Simulation summary

r²SCAN run on Y4N3S (#166) finished: lightness (L*) = 36, CIELAB a* = 6, b* coordinate in CIELAB colour space = -23, CIELAB chroma C* = 24
r²SCAN run on SrRuGa2 (#166) finished: lightness (L*) = 82, CIELAB a* = -1, b* coordinate in CIELAB colour space = 5, CIELAB chroma C* = 5
r²SCAN run on LaSc2Mg (#99) finished: lightness (L*) = 82, CIELAB a* = 1, b* coordinate in CIELAB colour space = 0.00, CIELAB chroma C* = 1
r²SCAN run on Cs2BaOs3O12 (R-3m) finished: lightness (L*) = 52, CIELAB a* = 1, b* coordinate in CIELAB colour space = -20, CIELAB chroma C* = 20